compound & symmetry & system & method & result \\
\hline
orthorhombic Zn$_{4}$ScCa & Pmmm & - & HSE06 & DOS near E$_{F}$ (about ±0.2 eV) 0.432 states/eV per atom \\
orthorhombic Mo$_{5}$Ta & Cmmm & (001) in-plane biaxial strain of +2%, no out-of-plane cell relaxation & HSE06 & DOS near E$_{F}$ (about ±0.2 eV) 0.404 states/eV per atom; energy relative to the unstrained structure 22.85 meV atom⁻¹; ⟨σ$_{∥}$⟩ (tension positive) 11.25 GPa \\
hexagonal Sc$_{2}$Se & P6$_{3}$mc & - & LDA & DOS near E$_{F}$ (about ±0.2 eV) 0.958 states/eV per atom \\
orthorhombic VTi$_{3}$Si$_{4}$ & Pmmm & - & r2SCAN+D3(BJ) & DOS near E$_{F}$ (about ±0.2 eV) 0.579 states/eV per atom \\
cubic YCd$_{2}$ & Fd$\bar{3}$m & fixed Mg$_{2}$Y cell & LDA & DOS near E$_{F}$ (about ±0.2 eV) 1.055 states/eV per atom \\
orthorhombic NiZr$_{3}$O & Cmcm & (010) in-plane biaxial strain of +1.5%, no out-of-plane cell relaxation & r2SCAN & DOS near E$_{F}$ (about ±0.2 eV) 0.669 states/eV per atom; energy relative to the unstrained structure 8.396 meV atom⁻¹; ⟨σ$_{∥}$⟩ (tension positive) 5.367 GPa \\
In4SbP3 & Pm-3m & - & PBEsol+SOC & DOS near E$_{F}$ (about ±0.2 eV) 0.562 states/eV per atom \\
Ca2LaGaN & P4/mmm & - & r2SCAN & DOS near E$_{F}$ (about ±0.2 eV) 0.972 states/eV per atom; intraband plasma frequency ω$_{p}$ (isotropic average) 3.010 eV; bare in-plane plasma frequency ω$_{p}$,ab 3.138 eV; Drude plasma frequency for light polarized along c 2.737 eV; mean ρ$_{0}$ × λ over crystal directions 17.61 10⁻¹⁶ Ω m²; ab-plane ρ × λ 17.64 10⁻¹⁶ Ω m² \\
orthorhombic Ag$_{5}$Ir & Cmmm & - & vdW-DF-cx & DOS near E$_{F}$ (about ±0.2 eV) 0.485 states/eV per atom \\
Hf3NbC4 & Cmmm & - & LDA & DOS near E$_{F}$ (about ±0.2 eV) 0.218 states/eV per atom \\
trigonal WHfCrN$_{3}$ & P3m1 & fixed CrTiWN$_{3}$ cell & optB88-vdW & DOS near E$_{F}$ (about ±0.2 eV) 0.449 states/eV per atom \\
hexagonal GaPt$_{2}$Hf & P6$_{3}$/mmc & - & HISS & DOS near E$_{F}$ (about ±0.2 eV) 0.266 states/eV per atom \\
Co2FePb & Fm-3m & - & r2SCAN & DOS near E$_{F}$ (about ±0.2 eV) 0.168 states/eV per atom; average electron speed at the Fermi level 9.539 10⁵ m/s; spin polarization near E$_{F}$ 80.65 %; largest on-site spin moment 3.201 Bohr magnetons \\
trigonal Ag$_{2}$YMgSi$_{2}$ & P$\bar{3}$m1 & - & LDA & DOS near E$_{F}$ (about ±0.2 eV) 0.309 states/eV per atom \\
orthorhombic PbNa$_{2}$Sb$_{2}$ & Ibam & - & r2SCAN+SOC & DOS near E$_{F}$ (about ±0.2 eV) 0.196 states/eV per atom \\
trigonal ordered ZrS$_{0.5}$Se$_{0.5}$Te & P3m1, #156 & +1% uniaxial strain along [11-20] & HSE06+D3(BJ) & DOS near E$_{F}$ (about ±0.2 eV) 0.101 states/eV per atom; energy relative to the unstrained structure 0.649 meV atom⁻¹; σ$_{uniaxial}$ (tensile > 0) 0.839 GPa \\
hexagonal InPd$_{5}$ & P$\bar{6}$2m & - & HSE06 & DOS near E$_{F}$ (about ±0.2 eV) 0.437 states/eV per atom \\
trigonal Ti$_{2}$HfTe$_{6}$ & P$\bar{3}$1m & (0001) in-plane biaxial strain of -3%, no out-of-plane cell relaxation & HSE06+D3(BJ) & DOS near E$_{F}$ (about ±0.2 eV) 0.308 states/eV per atom; ⟨σ$_{∥}$⟩ (tension positive) -3.799 GPa \\
CrRh & Pmma & - & r2SCAN+rVV10 & DOS near E$_{F}$ (about ±0.2 eV) 0.991 states/eV per atom; average electron speed at the Fermi level 3.613 10⁵ m/s \\
hexagonal Sn$_{2}$AgTi$_{6}$ & P$\bar{6}$2m & - & PBEsol & DOS near E$_{F}$ (about ±0.2 eV) 1.030 states/eV per atom; Voigt–Reuss–Hill shear modulus 45.73 GPa; aggregate Young's modulus Y (VRH) 122.1 GPa; second-order elastic constant C$_{11}$ 184.3 GPa; second-order elastic constant C$_{12}$ 105.6 GPa; second-order elastic constant C$_{13}$ 102.6 GPa \\
trigonal MoTiSi$_{3}$C$_{5}$ & P3m1 & under biaxial strain of +1% in the (0001) plane & r2SCAN & DOS near E$_{F}$ (about ±0.2 eV) 0.300 states/eV per atom; energy relative to the unstrained structure 3.173 meV atom⁻¹; ⟨σ$_{∥}$⟩ (tension positive) 4.443 GPa \\
tetragonal AuPt$_{5}$ & P4/mmm & (001) in-plane biaxial strain of +2.4%, no out-of-plane cell relaxation & BEEF-vdW & DOS near E$_{F}$ (about ±0.2 eV) 1.633 states/eV per atom; energy relative to the unstrained structure 22.30 meV atom⁻¹; ⟨σ$_{∥}$⟩ (tension positive) 8.438 GPa \\
trigonal Sc$_{6}$O & P$\bar{3}$1m & - & LDA & DOS near E$_{F}$ (about ±0.2 eV) 1.539 states/eV per atom \\
Sc2NbZn & P4/mmm & -1.2% biaxial strain in the (100) plane & PBEsol & DOS near E$_{F}$ (about ±0.2 eV) 0.886 states/eV per atom; average electron speed at the Fermi level 2.982 10⁵ m/s; energy relative to the unstrained structure 2.731 meV atom⁻¹; ⟨σ$_{∥}$⟩ (tension positive) -2.004 GPa \\